Computed values

formula, symmetry, system, functional, remark, result
Na3ErV2O8, P21/c, magnesium dopant on a sodium site, the study of a defect in HSE06 (with r2SCAN's lattice and size correction), 4f levels left out, "donor level below the CBM (HSE06) 1.24 eV; min(ET − EV, EC − ET) for the deepest defect level in HSE06 1.24 eV"
SrPt2Zn4, P42/mnm, (221) surface, r2SCAN meta-GGA, -, E_surf 1.08 J/m2
Sc8Te, I4/mmm, -, r2SCAN+rVV10, -, γ (most stable face and termination) 0.85 J/m2; WF of the most easily formed facet in its most stable termination 3.14 eV
Sc12C5N, C2/m, -, r2SCAN meta-GGA, -, formation energy from the elements -0.71 eV atom⁻¹
Ge4Te3S, P2/c, -, r2SCAN+rVV10, -, formation energy from the elements -0.05 eV atom⁻¹
K2Mo2O7, P-1, -, r2SCAN+rVV10, -, theoretical density 3.74 g cm⁻³; ΔE vs. competing phases -26 meV per atom; cohesive energy 5.33 eV atom⁻¹
BiFe(BO3)2, R-3, neutral oxygen vacancy, r2SCAN+U, -, vacancy-induced Δμ_tot 0.00 μ_B
Ho4Tl5, P63/mcm, (10-11) surface, r2SCAN meta-GGA, -, E_surf 0.89 J/m2